Computed values

## CuTi4AlSe8 (space group F-43m)
LDA results
magnetization M: 0.10 μB/atom